First-principles data

formula & symmetry & measured & functional & remark & computed band gap [eV] \\
\hline
NdClF2 & R-3m & - & HSE06 & 4f levels left out & 7.18 \\
Th3P4-type Ti3N4 & - & Ti3N4 (phase not stated): optical gap = 0.93 eV & GW (G0W0 from r²SCAN) & - & 0.95 \\
As1 Be1 Ga1 Te1 & R3m, #160 & - & DD-RSH-CAM with spin-orbit coupling & - & 1.75 \\
O6 Pb1 Sn2 & P21/c, #14 & - & HSE06 & - & 1.74 \\